Calculated properties

Within HSE06 on r2SCAN geometries, a Ga atom (bonded to 4 O; 3.75 Å from the defect) at an O vacancy (charge +2; the missing O was bonded to 2 In and 1 Ga; nearest metals Ga at 2.0 Å, In at 2.1 Å, In at 2.5 Å, In at 3.0 Å and In at 3.2 Å) in amorphous In-Ga oxide (In:Ga = 1:2) (remark: such values missed their lab check; a learned potential made the glass; the sign means little, as η is near 1) is found to have a quadrupole coupling C_Q of ⁷¹Ga of -18.1 MHz.
Within r2SCAN meta-GGA, a Ga atom (bonded to 4 O; 3.89 Å from the defect) at interstitial H (charge +1; as a hydroxyl; nearest metals Zn at 2.5 Å, Ga at 2.6 Å, In at 2.6 Å, In at 2.7 Å and In at 2.7 Å) in amorphous In-Ga-Zn-O (In:Ga:Zn = 2:3:1) (remark: such values missed their lab check; a learned potential made the glass; the sign means little, as η is near 1) is found to have a quadrupole coupling C_Q of ⁷¹Ga of 17.9 MHz and a field-gradient asymmetry η of 0.91.